## a free-standing (110) film of 6 cation layers cut from tetragonal (P42/nmc) HfO2, indexed on a 3.6 × 3.6 × 5.2 Å cell, with 2 HCl taken up on each face per 26 Å² cell
r2SCAN on r2SCAN+rVV10 geometries results
remark: not checked against measurements; it may have no barrier to the lower form; the bare film was held to its symmetry; only metastable
energy change from the bare film (per HCl taken up, negative if favorable): -1.586 eV

## freestanding (001)-oriented Hf0.5Zr0.5O2 thin film 6 cation layers thick, cut from the ferroelectric orthorhombic Pca2_1 phase, polar axis c, Hf and Zr in alternate planes, with 1 × (O added as a peroxide) on each face per 26 Å² cell, faces named by its polarization as cut
PBEsol on r2SCAN+rVV10 geometries results
remark: not checked against measurements; the film left that phase as it relaxed, and what it became depends on the search; rough, as the bare film leaves this phase
energy change from the bare film (per O added as a peroxide, taking up O2, negative if favorable): -0.235 eV

## freestanding (011)-oriented ZrO2 thin film 8 cation layers thick, cut from the ferroelectric orthorhombic Pca2_1 phase, polar axis c, with 1 × (O²⁻ added on the positive face and O²⁻ taken off on the negative face) per 38 Å² cell
r2SCAN on r2SCAN+rVV10 geometries results
remark: not checked against measurements; includes the effect of the field from its faces' net charge; it may have no barrier to the lower form; rough, as the bare film leaves this phase; only metastable
energy change from the bare film (per pair of charges put on the faces, negative if favorable): 1.890 eV